HSE gives the monoclinic Tl₂TiCl₂Br₄ (110) surface (C2/m) (11.5 Å thick film) a calculated smallest direct gap of 2.905 eV.
HSE12s gives the tetragonal Ti₂Ni₂Al (100) surface (P4/mbm) (13.4 Å thick film) (remark: doubtful: it includes the strain energy of another functional's geometry) a surface energy of 2.50 J/m2.
HSE06+D3(BJ) predicts that phosphorus substituting for tellurium (site 2 of 3) in monoclinic ordered HfS₀.₅Te₁.₅ (Pm) (1 in every 12 substituted) has a density of states within about 0.4 eV of the Fermi level of 0.163 states/eV per atom.
MS-PBEl gives a neutral lithium interstitial defect in tetragonal TiSiC₂ (P4̄m2) (32-atom simulation cell, with respect to the elemental phases) (remark: doubtful: it includes the strain energy of another functional's geometry) a defect formation energy of 0.55 eV.
HSE predicts that the (10-11) surface of Sc3Zr2N4 (R-3m) (5.5 Å film) has a calculated band gap of 0.00 eV.
SevenNet-l3i5 (machine-learned potential) predicts that neutral interstitial magnesium in rhombohedral MgCd₂Zn₄Te₇ (R3m) (42-atom simulation cell, with respect to the elemental phases) has a defect formation energy of 0.28 eV.
HISS gives the rhombohedral Ag₆Al (0001) surface (R3̄) (7.0 Å thick film) (remark: doubtful) a density of states within about 0.2 eV of the Fermi level of 0.298 states/eV per atom.
r²SCAN gives tantalum substituting for vanadium in rhombohedral Zr₂V₃Ir (R3̄m) (1 in every 12 substituted) a density of states within about 0.4 eV of the Fermi level of 0.758 states/eV per atom.
r²SCAN gives germanium substituting for boron in orthorhombic InAl₂BP₄ (Amm2) (1 in every 4 substituted) a lattice constant a of 3.862 Å, a lattice constant b of 7.705 Å, a lattice constant c of 10.78 Å, a mean distance from the doped site to its 4 nearest neighbours of 2.517 Å and a change in volume per atom of 3.054 %.
HSE gives the trigonal NbTi₂SiC₄ (112̄0) surface (P3m1) (6.5 Å thick film) a density of states within about 0.2 eV of the Fermi level of 0.258 states/eV per atom.
r²SCAN predicts that a neutral tantalum vacancy (site 2 of 3) in tetragonal Ta₃Mo₃C₄ (P4mm) (40 atoms per supercell) has a density of states within about 0.4 eV of the Fermi level of 0.454 states/eV per atom.
r²SCAN gives neutral interstitial magnesium in orthorhombic MgSc₂In (Pmmm) (32-atom simulation cell, with respect to the elemental phases) a defect formation energy of 2.87 eV.
r²SCAN gives the tetragonal ordered MgS₀.₈Se₀.₂ (100) surface (I4/mmm) (5.6 Å thick film) an electron affinity of 3.68 eV.
optB86b-vdW predicts that the monoclinic Au₆AgIn₃ (010) surface (P2₁/m) (4.6 Å thick film) has a density of states within about 0.2 eV of the Fermi level of 0.334 states/eV per atom.
GGA-PBEsol predicts that the hexagonal Y₂PtAs₂ (112̄0) surface (P6₃mc) (8.5 Å thick film) has an ionization energy of 3.89 eV.
r²SCAN predicts that the rhombohedral AlB₃N₄ (112̄0) surface (R3m) (4.0 Å thick film) has an electron affinity of 4.12 eV.
r²SCAN gives a (101)-oriented film of La₃Ta₂N₆ (~12 Å thick) a density of states within about 0.2 eV of the Fermi level of 0.153 states/eV per atom.
GGA-PBEsol predicts that an isolated sheet of NbSn₂S₆ has a density of states within about 0.4 eV of the Fermi level of 0.283 states/eV per atom.
MACE-MPA-0 (machine-learned potential) gives the monoclinic Pb₃SnS₄ (010) surface (C2/m) (4.1 Å thick film) a surface energy of 0.12 J/m2.
r²SCAN+rVV10 gives cubic RuCoGaGe (F4̄3m) a density of states within about 0.2 eV of the Fermi level of 0.413 states/eV per atom and a mean Fermi velocity of 2.773 10⁵ m/s.
r²SCAN gives hexagonal ZrNb₃N₄ (P6̄m2) a lattice constant a of 3.013 Å and a lattice constant c of 11.15 Å.
DD-r²SCANH predicts that N substituting for O (site 3 of 3) in SiO2 (Ama2) (1 in 24) has a calculated gap between filled and empty levels of 6.859 eV, a net spin moment of the cell of 1 μB and a largest spin moment on one atom of 0.642 μB.
r²SCAN+D3(BJ) gives NbVSe4 (C2/m) a density of states within about 0.4 eV of the Fermi level of 0.225 states/eV per atom, a spin polarisation near the Fermi level of -35.97 %, a largest spin moment on one atom of 1.408 μB and an energy of mixing from NbSe2 and VSe2 in the P63/mmc structure of -7.887 meV/atom.
PET-MAD-S 1.6+D3(BJ) (machine-learned potential) predicts that a neutral antimony-on-arsenic antisite (site 1 of 6) in rhombohedral GaAl₆As₆Sb (R3m) (42-atom simulation cell, with respect to the elemental phases) has a defect formation energy of 0.63 eV.